Computed values

With r2SCAN, we obtain for Nb diffusing by the vacancy mechanism in HfB2 (P6/mmm) (substituting for Hf, as a complex with a vacant Hf site) a Bader charge of Nb (at the transition state) of 1.26 e, a magnetic moment of Nb (at the transition state) of 0 μB, a relaxation volume (at the transition state) of 2.2 Å³, a shortest Nb-B distance (at the transition state) of 2.17 Å and a shortest Nb-Hf distance (at the transition state) of 2.72 Å. With r2SCAN, we obtain for Nb diffusing by the vacancy mechanism in TiSi2 (Cmcm) (on the Ti site, paired with a V_Ti, axes a < c < b) a Bader charge of Nb (at the transition state) of 0.93 e, a magnetic moment of Nb (at the transition state) of 0 μB, a relaxation volume (at the transition state) of 13.1 Å³, a shortest Nb-Si distance (at the transition state) of 2.59 Å and a shortest Nb-Ti distance (at the transition state) of 3.36 Å.